| Crystal | Symmetry | Case | Functional | Result | measured |
|---|---|---|---|---|---|
| TiNiTeO6 | P-31c | (0001) facet | r²SCAN+U | adsorption energy of H on an anion 0.02 eV | - |
| VMoC | P3m1 | (01-11) surface | DFT (r2SCAN) | surface energy 2.36 J/m² | - |
| As2O5 | P41212 | - | DFT (r2SCAN) | density 4.43 g/cm³; energy above competing phases -141 meV/atom; cohesive energy 4.01 eV/atom | As2O5 (P212121): cohesive energy = 4.32 eV per atom; As2O5 (phase not stated): density = 4.32 g/cm³ (amorphous powder) |
| Ir5Sc3Si2 | P4/mbm | (211) facet | r²SCAN+rVV10 | surface energy 2.36 J/m² | - |